ferroelectric orthorhombic HfO2, C at the O position next to Sr at the Hf position, global-minimum configuration found for each charge state / DFT-r2SCAN (remark: the supercell may bias an open shell's anisotropy; not checked against measurements) / strain derivative of the defect formation energy, dE_f/dε, for biaxial tension in the (001) plane, q = +1, E_F at the VBM: -224 meV/% / strain derivative of the defect formation energy under uniaxial tension along [100], charge state +1, Fermi level at the VBM: -115 meV/%